First-principles data

1. aqueous conversion of [Bi(HO2)2(H2O2)(OH)] (distorted seesaw, singlet, ligand bound by 2 O and 1 OH, protonated at O ×3 and coordinated O) to [Bi(HO2)3(H2O)2] (square pyramidal, singlet, ligand bound by 3 O, protonated at O ×3), balanced by liquid water; ligand, in any protonation state: peroxide: ωB97M-V/SMD//B3LYP-D4 with no outer waters (remark: not checked against measurements) standard Gibbs energy change at 25 °C 14.4 kJ/mol
2. Se-site Pt in free-standing 1T-PtSe$_{2}$ single layer: HSE06 (remark: depends on the cell's size; a hybrid suits the metal reservoir poorly; not checked against measurements) formation energy when neutral (from fcc Pt and solid Se) 1.72 eV, formation energy when neutral (Pt-rich) 0.95 eV, formation energy when neutral (Se-rich) 3.28 eV
3. the reaction AlH(N(CH3)3)* → Al(N(CH3)3)* + H* on Al-terminated Al3Ta(110): optB88-vdW//rev-vdW-DF2 (remark: this method puts whole depositions too far uphill) reaction energy (each species adsorbed separately) 0.46 eV
4. gas-phase reaction Mo(CO)5 + B(OH)(OSiH3)2 → MoH(OB(OSiH3)2)(CO)5, second reactant: a molecular model of boron's hydroxyl; surface modeled: silica: transition-state theory with Eckart tunneling on r2SCAN-D4//ωB97X-D3(BJ) (remark: not checked against measurements) log10 of the rate constant in cm³ molecule⁻¹ s⁻¹ (100 °C, high-pressure limit) -25.3, log10 of the rate constant in cm³ molecule⁻¹ s⁻¹ (200 °C, high-pressure limit) -23.3, log10 of the rate constant in cm³ molecule⁻¹ s⁻¹ (300 °C, high-pressure limit) -21.9, log10 of the rate constant in cm³ molecule⁻¹ s⁻¹ (400 °C, high-pressure limit) -20.9
5. HfBr$_{4}$ on unpassivated, bare Mo(110), coverage 0.89 per nm², intact: vdW-DF2 (remark: the same calculation in r2SCAN+rVV10 missed its lab check; partly dissociated, with a bond stretched by over 18%) adsorption energy (negative if bound) -2.05 eV
6. Si, Au substitutional, charge 0, spin 1/2, about C1 symmetry, nucleus: Si with 3 Si at 2.33 to 2.38 Å and 1 Au at 2.44 Å, 3.97 Å from the atom with the most spin: r2SCAN on HSE06 geometries (remark: not the lowest state that a search found; the ground state is unsure; the isotropic part lacks core polarization) isotropic ²⁹Si hyperfine coupling a -78.1 MHz, axial ²⁹Si hyperfine coupling b (A∥ = a + 2b) -20.3 MHz
7. alpha-cristobalite SiO$_{2}$ (101) surface, single silanol coverage 4.9 /nm², reaction O-MoCl4* + H2 → O-MoHCl3* + HCl (co-reactant's ligand exchange; following O-H* + MoCl5 → O-MoCl4* + HCl; the grafted Mo is bonded to one O of the surface), 1.63 nm² cell: transition-state theory on RPBE//r2SCAN+rVV10 (remark: r2SCAN+rVV10 missed its lab check on barriers) log10 of the rate of crossing the barrier in s⁻¹ (from the gas at 1 Torr, per free site, 100 °C) -13.0, log10 of the rate of crossing the barrier in s⁻¹ (from the gas at 1 Torr, per free site, 200 °C) -9.5, log10 of the rate of crossing the barrier in s⁻¹ (from the gas at 1 Torr, per free site, 300 °C) -7.3, log10 of the rate of crossing the barrier in s⁻¹ (from the gas at 1 Torr, per free site, 400 °C) -5.7
8. clean Ta(110), ordered monolayer of the phosphonic acid C4H11O3P (R-PO(OH)2 → RPO3H* + ½ H2, R = butyl), 3.72 molecules per nm², 2 per cell: optB88-vdW on rev-vdW-DF2 geometries (remark: this kind of calculation missed its lab check; such changes were mostly too negative; noisy by about 0.05 eV) change in work function on coating -2.37 eV
9. amorphous InGaZnO4, H atom (of a hydroxyl; nearest O at 0.986 and 1.85 Å; its O has Zn at 2.04 Å (which has 5 O), Ga at 2.17 Å (6 O), In at 2.32 Å (6 O)) at interstitial H (charge +1; as a hydroxyl; nearest metals Zn at 2.2 Å, In at 2.6 Å, Ga at 2.7 Å, In at 2.8 Å and Ga at 2.9 Å): r2SCAN (remark: such values missed their lab check, which had only other elements; a learned potential made the glass) quadrupole coupling C_Q of ²H 0.229 MHz, field-gradient asymmetry η 0.08
10. gaseous GeCl2Br2, name: dibromodichlorogermane: ωB97M-V without VV10//ωB97X-D3(BJ) (remark: not checked against measurements) mean static electronic polarizability 14.9 Å³
11. L12 Mg3In (Pm-3m): r2SCAN + spin-orbit coupling (remark: not checked against measurements) Fermi surface area summed over both spins 31.1 Å⁻², mean Fermi velocity 11.9 ×10⁵ m/s, density of states at the Fermi level 0.376 states/(eV atom)
12. gaseous SiH2(vinyl), name: dihydrido(vinyl)silicon: B2GP-PLYP-D3(BJ)//ωB97X-D3(BJ) (remark: not checked against measurements) vertical ionization energy 7.77 eV, adiabatic ionization energy 7.05 eV, vertical electron affinity 0.76 eV, adiabatic electron affinity 1.22 eV, anion vertical detachment energy 1.70 eV